Relaxed structures from a DFT study of Al(iPr-amd)(C2H5)2 adsorbed on Al/Cu-terminated η2-CuAl(001) (axes b < c < a)

They can include metastable forms and reference structures, such as a clean host or a free molecule. Learned potentials proposed many of the starting structures, and made any amorphous part.

A slab (Al73C12Cu66H27N2), relaxed in rev-vdW-DF2 with the first 96 atoms held:
180
Lattice="12.7364 0 0 -3.9308 11.6078 0 0 0 32.5" pbc="T T F"
Al 2.988 1.012 6
Al 9.356 1.012 6
Cu 0.957 2.48 6.026
Cu 7.325 2.48 6.026
Al 1.677 4.881 6
Al 8.045 4.881 6
Cu -0.354 6.35 6.026
Cu 6.015 6.35 6.026
Al 0.367 8.75 6
Al 6.735 8.75 6
Cu -1.664 10.219 6.026
Cu 4.704 10.219 6.026
Al 0.236 0.08 6.053
Al 6.604 0.08 6.053
Al -1.074 3.949 6.053
Al 5.294 3.949 6.053
Al -2.385 7.819 6.053
Al 3.984 7.819 6.053
Cu 3.058 3.192 7.314
Cu 9.426 3.192 7.314
Cu 1.748 7.061 7.314
Cu 8.116 7.061 7.314
Cu 0.438 10.931 7.314
Cu 6.806 10.931 7.314
Cu 5.284 1.789 7.399
Cu 11.652 1.789 7.399
Cu 3.973 5.659 7.399
Cu 10.341 5.659 7.399
Cu 2.663 9.528 7.399
Cu 9.031 9.528 7.399
Al 0.909 2.464 8.638
Al 7.277 2.464 8.638
Al -0.401 6.334 8.638
Al 5.967 6.334 8.638
Al -1.711 10.203 8.638
Al 4.657 10.203 8.638
Al 3.487 1.181 8.86
Al 9.855 1.181 8.86
Al 2.177 5.05 8.86
Al 8.545 5.05 8.86
Al 0.866 8.919 8.86
Al 7.235 8.919 8.86
Al 4.754 3.767 9.083
Al 11.123 3.767 9.083
Al 3.444 7.636 9.083
Al 9.812 7.636 9.083
Al 2.134 11.505 9.083
Al 8.502 11.505 9.083
Cu 1.69 0.572 10.321
Cu 8.059 0.572 10.321
Cu 0.38 4.442 10.321
Cu 6.748 4.442 10.321
Cu -0.93 8.311 10.321
Cu 5.438 8.311 10.321
Cu 2.605 3.039 10.406
Cu 8.974 3.039 10.406
Cu 1.295 6.908 10.406
Cu 7.663 6.908 10.406
Cu -0.015 10.777 10.406
Cu 6.353 10.777 10.406
Al 3.986 1.35 11.72
Al 10.354 1.35 11.72
Al 0.37 2.282 11.668
Al 6.738 2.282 11.668
Cu 4.707 3.75 11.694
Cu 11.075 3.75 11.694
Al 2.676 5.219 11.72
Al 9.044 5.219 11.72
Al -0.941 6.151 11.668
Al 5.427 6.151 11.668
Cu 3.397 7.62 11.694
Cu 9.765 7.62 11.694
Al 1.366 9.088 11.72
Al 7.734 9.088 11.72
Al -2.251 10.02 11.668
Al 4.117 10.02 11.668
Cu 2.086 11.489 11.694
Cu 8.455 11.489 11.694
Cu 1.75 0.593 12.982
Cu 8.119 0.593 12.982
Cu 0.44 4.462 12.982
Cu 6.808 4.462 12.982
Cu -0.87 8.331 12.982
Cu 5.498 8.331 12.982
Cu 2.666 3.059 13.067
Cu 9.034 3.059 13.067
Cu 1.355 6.928 13.067
Cu 7.723 6.928 13.067
Cu 0.045 10.798 13.067
Cu 6.413 10.798 13.067
Al 4.659 3.734 14.305
Al 11.028 3.734 14.305
Al 3.349 7.604 14.305
Al 9.717 7.604 14.305
Al 2.039 11.473 14.305
Al 8.407 11.473 14.305
Al 0.821 2.429 14.5
Al 7.219 2.437 14.542
Al 5.902 6.317 14.537
Al -0.437 6.341 14.59
Al -1.715 10.186 14.626
Al 4.595 10.178 14.563
Al 3.429 1.198 14.727
Al 2.148 4.999 14.72
Al 9.781 1.157 14.787
Al 8.485 5.032 14.78
Al 0.794 8.9 14.808
Al 7.176 8.899 14.774
Cu 5.442 1.829 16.064
Cu 11.801 1.835 16.065
Cu -0.095 4.299 16.136
Cu 6.29 4.278 16.148
Cu 4.129 5.72 16.066
Cu 10.505 5.716 16.092
Cu 2.786 9.579 16.087
Cu 9.196 9.578 16.106
Cu 1.227 0.381 16.166
Cu 7.571 0.4 16.191
Cu -1.422 8.155 16.221
Cu 4.934 8.15 16.195
Al 4.016 3.51 17.14
Al 10.341 3.49 17.128
Al 2.6 7.374 17.142
Al 9.031 7.37 17.133
Al 1.291 11.21 17.144
Al 7.712 11.237 17.125
Cu 3.327 1.125 17.199
Al 1.355 2.622 17.18
Cu 2.035 4.987 17.192
Cu 9.683 1.117 17.308
Al 7.684 2.601 17.327
Cu 8.383 4.989 17.303
Al 6.384 6.467 17.293
Cu 7.052 8.863 17.277
Cu 0.62 8.86 17.372
Al 5.047 10.335 17.352
Al -0.017 6.395 17.528
Al -1.43 10.356 17.691
H 2.701 0.86 19.236
H -0.898 5.049 19.256
Al -0.436 8.165 19.515
H 0.134 0.973 19.555
H 1.524 4.704 19.605
C -0.3 5.908 19.618
N -1.953 10.595 19.61
H 7.766 8.077 19.808
H 9.809 6.432 20.022
C 2.176 0.381 20.094
H 1.176 2.291 20.133
N -2.312 8.386 20.118
H 2.075 10.068 20.231
C 0.914 1.231 20.289
C 1.003 5.417 20.267
H -0.955 6.276 20.424
H 2.701 8.43 20.383
C -2.568 9.675 20.374
H 1.712 6.236 20.46
H 7.607 6.482 20.556
C 9.609 7.279 20.701
C 8.083 7.468 20.669
C 2.069 9.181 20.887
H 4.126 0.03 20.982
C 0.645 8.665 21.121
H 8.291 10.458 21.072
H 0.81 4.906 21.226
C 3.165 0.488 21.255
H 0.476 1.155 21.294
H 3.345 1.552 21.476
C 9.247 10.1 21.488
H 7.682 7.925 21.583
H 0.054 9.428 21.656
H 0.67 7.79 21.798
H 2.577 9.459 21.827
C 10.07 6.856 22.107
H -3.046 10.922 22.055
H 2.809 0.01 22.18
H -1.578 6.719 22.174
H 9.043 9.287 22.184
H 9.589 5.903 22.374
H 9.79 7.596 22.87

A slab (Al73C12Cu66H27N2), relaxed in rev-vdW-DF2 with the first 96 atoms held:
180
Lattice="12.7364 0 0 -3.9308 11.6078 0 0 0 32.5" pbc="T T F"
Al 2.988 1.012 6
Al 9.356 1.012 6
Cu 0.957 2.48 6.026
Cu 7.325 2.48 6.026
Al 1.677 4.881 6
Al 8.045 4.881 6
Cu -0.354 6.35 6.026
Cu 6.015 6.35 6.026
Al 0.367 8.75 6
Al 6.735 8.75 6
Cu -1.664 10.219 6.026
Cu 4.704 10.219 6.026
Al 0.236 0.08 6.053
Al 6.604 0.08 6.053
Al -1.074 3.949 6.053
Al 5.294 3.949 6.053
Al -2.385 7.819 6.053
Al 3.984 7.819 6.053
Cu 3.058 3.192 7.314
Cu 9.426 3.192 7.314
Cu 1.748 7.061 7.314
Cu 8.116 7.061 7.314
Cu 0.438 10.931 7.314
Cu 6.806 10.931 7.314
Cu 5.284 1.789 7.399
Cu 11.652 1.789 7.399
Cu 3.973 5.659 7.399
Cu 10.341 5.659 7.399
Cu 2.663 9.528 7.399
Cu 9.031 9.528 7.399
Al 0.909 2.464 8.638
Al 7.277 2.464 8.638
Al -0.401 6.334 8.638
Al 5.967 6.334 8.638
Al -1.711 10.203 8.638
Al 4.657 10.203 8.638
Al 3.487 1.181 8.86
Al 9.855 1.181 8.86
Al 2.177 5.05 8.86
Al 8.545 5.05 8.86
Al 0.866 8.919 8.86
Al 7.235 8.919 8.86
Al 4.754 3.767 9.083
Al 11.123 3.767 9.083
Al 3.444 7.636 9.083
Al 9.812 7.636 9.083
Al 2.134 11.505 9.083
Al 8.502 11.505 9.083
Cu 1.69 0.572 10.321
Cu 8.059 0.572 10.321
Cu 0.38 4.442 10.321
Cu 6.748 4.442 10.321
Cu -0.93 8.311 10.321
Cu 5.438 8.311 10.321
Cu 2.605 3.039 10.406
Cu 8.974 3.039 10.406
Cu 1.295 6.908 10.406
Cu 7.663 6.908 10.406
Cu -0.015 10.777 10.406
Cu 6.353 10.777 10.406
Al 3.986 1.35 11.72
Al 10.354 1.35 11.72
Al 0.37 2.282 11.668
Al 6.738 2.282 11.668
Cu 4.707 3.75 11.694
Cu 11.075 3.75 11.694
Al 2.676 5.219 11.72
Al 9.044 5.219 11.72
Al -0.941 6.151 11.668
Al 5.427 6.151 11.668
Cu 3.397 7.62 11.694
Cu 9.765 7.62 11.694
Al 1.366 9.088 11.72
Al 7.734 9.088 11.72
Al -2.251 10.02 11.668
Al 4.117 10.02 11.668
Cu 2.086 11.489 11.694
Cu 8.455 11.489 11.694
Cu 1.75 0.593 12.982
Cu 8.119 0.593 12.982
Cu 0.44 4.462 12.982
Cu 6.808 4.462 12.982
Cu -0.87 8.331 12.982
Cu 5.498 8.331 12.982
Cu 2.666 3.059 13.067
Cu 9.034 3.059 13.067
Cu 1.355 6.928 13.067
Cu 7.723 6.928 13.067
Cu 0.045 10.798 13.067
Cu 6.413 10.798 13.067
Al 4.659 3.734 14.305
Al 11.028 3.734 14.305
Al 3.349 7.604 14.305
Al 9.717 7.604 14.305
Al 2.039 11.473 14.305
Al 8.407 11.473 14.305
Al 0.836 2.459 14.525
Al 5.912 6.297 14.55
Al -1.78 10.155 14.516
Al 4.561 10.171 14.521
Al 7.253 2.467 14.591
Al -0.452 6.322 14.561
Al 9.815 1.131 14.757
Al 3.432 1.159 14.765
Al 2.112 5.024 14.775
Al 8.483 5.059 14.759
Al 0.811 8.91 14.781
Al 7.174 8.905 14.776
Cu 5.439 1.813 16.043
Cu 1.243 0.411 16.096
Cu 7.588 0.429 16.145
Cu 11.819 1.841 16.079
Cu 4.125 5.711 16.072
Cu 10.495 5.705 16.083
Cu 2.797 9.648 16.121
Cu 9.197 9.576 16.087
Cu 6.272 4.233 16.228
Cu -0.098 4.29 16.189
Cu -1.386 8.164 16.195
Cu 4.97 8.151 16.158
Al 3.991 3.5 17.145
Al 10.293 3.472 17.109
Al 2.673 7.396 17.116
Al 7.752 11.251 17.149
Al 9.044 7.351 17.152
Al -1.178 10.403 17.236
Al 5.131 10.369 17.221
Cu 3.335 1.145 17.276
Cu 9.684 1.135 17.259
Al 1.344 2.601 17.29
Cu 8.361 4.941 17.258
Cu 2.017 5.005 17.287
Al 0.036 6.509 17.335
Al 6.387 6.462 17.316
Cu 0.744 8.939 17.304
Cu 7.088 8.852 17.292
Al 7.488 2.445 17.581
Al 1.559 11.438 17.595
H 3.691 9.793 19.137
H 8.307 3.828 19.342
H -3.223 11.461 19.301
N 7.123 2.164 19.529
N 5.792 0.18 19.62
H 1.303 9.803 19.572
Al 3.662 1.042 19.669
H 4.4 3.543 19.912
H 1.847 3.554 20.128
C 6.564 1.185 20.215
C 7.915 3.25 20.21
C 3.343 9.825 20.181
H 9.683 1.993 20.306
H 6.301 4.694 20.321
C 1.933 10.4 20.264
C 0.926 0.101 20.356
H 0.643 1.158 20.493
H -1.305 10.377 20.534
C 3.875 2.824 20.572
H 3.347 8.788 20.553
C -1.526 11.448 20.689
H 4.072 10.401 20.77
C 9.179 2.757 20.92
C 2.522 3.419 20.992
H 9.871 3.607 21.028
C 7.094 4.293 20.968
H -3.687 11.102 20.975
H 7.764 5.126 21.23
H 4.514 2.739 21.47
H 2.63 4.413 21.46
C 6.69 1.136 21.718
H 2.002 2.771 21.715
H 1.021 9.097 21.697
C 1.352 10.147 21.666
H 2.557 0.029 21.77
H 9.006 2.343 21.921
H 6.625 3.934 21.894
H 0.479 10.765 21.895
H 7.438 0.39 22.022
H 6.991 2.096 22.132
H 5.734 0.858 22.17
H 2.098 10.275 22.462

A slab (Al73C12Cu66H27N2), relaxed in rev-vdW-DF2 with the first 96 atoms held:
180
Lattice="12.7364 0 0 -3.9308 11.6078 0 0 0 32.5" pbc="T T F"
Al 2.988 1.012 6
Al 9.356 1.012 6
Cu 0.957 2.48 6.026
Cu 7.325 2.48 6.026
Al 1.677 4.881 6
Al 8.045 4.881 6
Cu -0.354 6.35 6.026
Cu 6.015 6.35 6.026
Al 0.367 8.75 6
Al 6.735 8.75 6
Cu -1.664 10.219 6.026
Cu 4.704 10.219 6.026
Al 0.236 0.08 6.053
Al 6.604 0.08 6.053
Al -1.074 3.949 6.053
Al 5.294 3.949 6.053
Al -2.385 7.819 6.053
Al 3.984 7.819 6.053
Cu 3.058 3.192 7.314
Cu 9.426 3.192 7.314
Cu 1.748 7.061 7.314
Cu 8.116 7.061 7.314
Cu 0.438 10.931 7.314
Cu 6.806 10.931 7.314
Cu 5.284 1.789 7.399
Cu 11.652 1.789 7.399
Cu 3.973 5.659 7.399
Cu 10.341 5.659 7.399
Cu 2.663 9.528 7.399
Cu 9.031 9.528 7.399
Al 0.909 2.464 8.638
Al 7.277 2.464 8.638
Al -0.401 6.334 8.638
Al 5.967 6.334 8.638
Al -1.711 10.203 8.638
Al 4.657 10.203 8.638
Al 3.487 1.181 8.86
Al 9.855 1.181 8.86
Al 2.177 5.05 8.86
Al 8.545 5.05 8.86
Al 0.866 8.919 8.86
Al 7.235 8.919 8.86
Al 4.754 3.767 9.083
Al 11.123 3.767 9.083
Al 3.444 7.636 9.083
Al 9.812 7.636 9.083
Al 2.134 11.505 9.083
Al 8.502 11.505 9.083
Cu 1.69 0.572 10.321
Cu 8.059 0.572 10.321
Cu 0.38 4.442 10.321
Cu 6.748 4.442 10.321
Cu -0.93 8.311 10.321
Cu 5.438 8.311 10.321
Cu 2.605 3.039 10.406
Cu 8.974 3.039 10.406
Cu 1.295 6.908 10.406
Cu 7.663 6.908 10.406
Cu -0.015 10.777 10.406
Cu 6.353 10.777 10.406
Al 3.986 1.35 11.72
Al 10.354 1.35 11.72
Al 0.37 2.282 11.668
Al 6.738 2.282 11.668
Cu 4.707 3.75 11.694
Cu 11.075 3.75 11.694
Al 2.676 5.219 11.72
Al 9.044 5.219 11.72
Al -0.941 6.151 11.668
Al 5.427 6.151 11.668
Cu 3.397 7.62 11.694
Cu 9.765 7.62 11.694
Al 1.366 9.088 11.72
Al 7.734 9.088 11.72
Al -2.251 10.02 11.668
Al 4.117 10.02 11.668
Cu 2.086 11.489 11.694
Cu 8.455 11.489 11.694
Cu 1.75 0.593 12.982
Cu 8.119 0.593 12.982
Cu 0.44 4.462 12.982
Cu 6.808 4.462 12.982
Cu -0.87 8.331 12.982
Cu 5.498 8.331 12.982
Cu 2.666 3.059 13.067
Cu 9.034 3.059 13.067
Cu 1.355 6.928 13.067
Cu 7.723 6.928 13.067
Cu 0.045 10.798 13.067
Cu 6.413 10.798 13.067
Al 4.659 3.734 14.305
Al 11.028 3.734 14.305
Al 3.349 7.604 14.305
Al 9.717 7.604 14.305
Al 2.039 11.473 14.305
Al 8.407 11.473 14.305
Al 4.604 10.182 14.546
Al 0.838 2.44 14.553
Al 7.217 2.452 14.561
Al -0.392 6.299 14.611
Al 5.906 6.308 14.553
Al -1.73 10.228 14.6
Al 0.86 8.915 14.671
Al 3.409 1.191 14.778
Al 9.79 1.156 14.777
Al 2.114 4.99 14.796
Al 8.488 5.043 14.753
Al 7.178 8.89 14.761
Cu -1.348 8.16 15.993
Cu 9.192 9.54 16.046
Cu 5.418 1.841 16.091
Cu 11.804 1.841 16.083
Cu 4.106 5.704 16.086
Cu 10.482 5.751 16.06
Cu 2.828 9.581 16.059
Cu 1.216 0.345 16.229
Cu 7.574 0.415 16.178
Cu -0.139 4.339 16.245
Cu 6.257 4.291 16.187
Cu 4.971 8.136 16.17
Al 3.921 3.491 17.142
Al 10.305 3.511 17.068
Al 2.596 7.348 17.099
Cu 0.697 8.859 17.123
Al 1.281 11.211 17.093
Al 7.724 11.223 17.116
Cu 8.393 5.041 17.248
Cu 3.276 1.054 17.294
Cu 9.68 1.12 17.294
Al 1.298 2.597 17.305
Al 7.681 2.624 17.335
Cu 1.921 5.034 17.33
Al 6.474 6.512 17.291
Cu 7.115 8.851 17.27
Al 5.077 10.324 17.319
Al 9.326 7.472 17.494
Al -1.436 10.079 17.611
Al -0.272 6.618 17.701
H -3.301 10.98 19.098
H -0.995 4.159 19.25
C -2.453 7.839 19.305
H 1.94 8.937 19.309
N -1.979 9.339 19.426
N -1.087 7.091 19.497
H 10.088 4.722 19.639
H 1.403 11.421 19.628
H 2.928 0.118 19.882
C 11.11 4.619 20.031
H 1.04 5.426 20.01
C -2.817 10.489 19.974
H 8.296 7.867 20.166
C 1.488 9.307 20.247
H 9.111 6.33 20.297
C 9.273 7.414 20.369
C 1.852 10.787 20.42
H 2.941 10.965 20.384
C -1.027 5.949 20.491
Al -0.417 8.73 20.465
H 7.92 9.738 20.497
C -1.841 11.51 20.567
H 1.573 0.857 20.75
H 11.078 3.916 20.879
C 0.436 5.723 20.885
H 1.999 8.727 21.043
C 8.769 10.259 20.956
H 0.898 6.618 21.328
H 8.407 11.256 21.253
H -1.573 6.261 21.394
H 9.558 7.651 21.406
H 1.483 11.2 21.372
H -1.434 11.151 21.525
H 0.502 4.914 21.628
H 9.073 9.731 21.868
C -0.837 8.642 22.436
H -1.884 8.93 22.631
H -0.774 7.592 22.776
H 0.002 10.561 23.131
H 1.14 9.213 23.218
C 0.08 9.482 23.345
H -0.16 9.355 24.413

A slab (Al73C12Cu66H27N2), relaxed in rev-vdW-DF2 with the first 96 atoms held:
180
Lattice="12.7364 0 0 -3.9308 11.6078 0 0 0 32.5" pbc="T T F"
Al 2.988 1.012 6
Al 9.356 1.012 6
Cu 0.957 2.48 6.026
Cu 7.325 2.48 6.026
Al 1.677 4.881 6
Al 8.045 4.881 6
Cu -0.354 6.35 6.026
Cu 6.015 6.35 6.026
Al 0.367 8.75 6
Al 6.735 8.75 6
Cu -1.664 10.219 6.026
Cu 4.704 10.219 6.026
Al 0.236 0.08 6.053
Al 6.604 0.08 6.053
Al -1.074 3.949 6.053
Al 5.294 3.949 6.053
Al -2.385 7.819 6.053
Al 3.984 7.819 6.053
Cu 3.058 3.192 7.314
Cu 9.426 3.192 7.314
Cu 1.748 7.061 7.314
Cu 8.116 7.061 7.314
Cu 0.438 10.931 7.314
Cu 6.806 10.931 7.314
Cu 5.284 1.789 7.399
Cu 11.652 1.789 7.399
Cu 3.973 5.659 7.399
Cu 10.341 5.659 7.399
Cu 2.663 9.528 7.399
Cu 9.031 9.528 7.399
Al 0.909 2.464 8.638
Al 7.277 2.464 8.638
Al -0.401 6.334 8.638
Al 5.967 6.334 8.638
Al -1.711 10.203 8.638
Al 4.657 10.203 8.638
Al 3.487 1.181 8.86
Al 9.855 1.181 8.86
Al 2.177 5.05 8.86
Al 8.545 5.05 8.86
Al 0.866 8.919 8.86
Al 7.235 8.919 8.86
Al 4.754 3.767 9.083
Al 11.123 3.767 9.083
Al 3.444 7.636 9.083
Al 9.812 7.636 9.083
Al 2.134 11.505 9.083
Al 8.502 11.505 9.083
Cu 1.69 0.572 10.321
Cu 8.059 0.572 10.321
Cu 0.38 4.442 10.321
Cu 6.748 4.442 10.321
Cu -0.93 8.311 10.321
Cu 5.438 8.311 10.321
Cu 2.605 3.039 10.406
Cu 8.974 3.039 10.406
Cu 1.295 6.908 10.406
Cu 7.663 6.908 10.406
Cu -0.015 10.777 10.406
Cu 6.353 10.777 10.406
Al 3.986 1.35 11.72
Al 10.354 1.35 11.72
Al 0.37 2.282 11.668
Al 6.738 2.282 11.668
Cu 4.707 3.75 11.694
Cu 11.075 3.75 11.694
Al 2.676 5.219 11.72
Al 9.044 5.219 11.72
Al -0.941 6.151 11.668
Al 5.427 6.151 11.668
Cu 3.397 7.62 11.694
Cu 9.765 7.62 11.694
Al 1.366 9.088 11.72
Al 7.734 9.088 11.72
Al -2.251 10.02 11.668
Al 4.117 10.02 11.668
Cu 2.086 11.489 11.694
Cu 8.455 11.489 11.694
Cu 1.75 0.593 12.982
Cu 8.119 0.593 12.982
Cu 0.44 4.462 12.982
Cu 6.808 4.462 12.982
Cu -0.87 8.331 12.982
Cu 5.498 8.331 12.982
Cu 2.666 3.059 13.067
Cu 9.034 3.059 13.067
Cu 1.355 6.928 13.067
Cu 7.723 6.928 13.067
Cu 0.045 10.798 13.067
Cu 6.413 10.798 13.067
Al 4.659 3.734 14.305
Al 11.028 3.734 14.305
Al 3.349 7.604 14.305
Al 9.717 7.604 14.305
Al 2.039 11.473 14.305
Al 8.407 11.473 14.305
Al 0.831 2.447 14.514
Al -0.468 6.322 14.533
Al 7.231 2.431 14.551
Al 5.943 6.323 14.595
Al -1.715 10.183 14.598
Al 4.633 10.199 14.609
Al 3.439 1.195 14.75
Al 9.819 1.191 14.739
Al 0.836 8.877 14.736
Al 2.122 5.03 14.756
Al 8.511 5.004 14.756
Al 7.177 8.908 14.751
Cu 9.165 9.618 16.049
Cu 1.265 0.418 16.081
Cu 5.446 1.829 16.079
Cu 11.843 1.804 16.084
Cu -0.073 4.295 16.146
Cu 6.299 4.258 16.142
Cu 4.109 5.737 16.066
Cu 10.507 5.713 16.067
Cu 4.979 8.159 16.129
Cu 2.806 9.555 16.083
Cu 7.6 0.402 16.17
Cu -1.434 8.184 16.186
Al 10.382 3.493 17.115
Al 9.017 7.376 17.116
Cu 9.771 1.087 17.226
Al 1.359 2.612 17.25
Al 4.012 3.518 17.153
Al 0.092 6.52 17.241
Cu 0.649 8.911 17.215
Cu 7.087 8.913 17.236
Al 1.329 11.229 17.158
Cu 3.327 1.116 17.262
Al 7.738 2.581 17.324
Cu 2.039 5.027 17.268
Cu 8.412 4.977 17.27
Al 6.368 6.38 17.414
Al 5.074 10.388 17.435
Al 2.809 7.448 17.455
Al 8.019 11.294 17.547
Al -1.548 10.361 17.59
Al 5.178 8.149 18.966
H 11.203 1.406 19.223
H -0.759 8.689 19.262
H 2.133 8.019 19.363
N -2.198 10.129 19.421
N 8.638 11.505 19.388
C 3.172 7.737 19.652
H 0.596 2.424 19.947
H 2.819 5.598 19.906
C 11.742 0.941 20.073
H 9.901 7.581 20.07
C -1.318 9.138 20.11
C -3.188 10.773 20.06
H 3.409 8.627 20.271
H 7.572 6.596 20.403
H 0.293 10.56 20.423
C 3.128 6.467 20.511
H 6.959 9.065 20.493
H 6.126 11.242 20.501
C -0.167 2.085 20.667
C -2.044 7.949 20.742
C 6.206 8.284 20.697
H -0.83 2.938 20.88
H 4.112 6.229 20.937
H -1.324 7.128 20.887
C 10.618 0.445 20.989
C -0.218 9.76 20.98
H 9.916 1.277 21.157
C 6.917 7.014 21.185
H 0.528 8.985 21.22
H 2.416 6.563 21.348
H 6.207 6.218 21.458
H 5.551 8.691 21.49
H 0.352 1.83 21.603
C -3.335 10.633 21.558
H -2.5 8.165 21.717
H 8.585 9.925 21.771
H -0.572 10.181 21.931
H 10.959 0.092 21.971
H -2.428 10.268 22.037
H -3.601 11.584 22.021
H 7.546 7.204 22.073
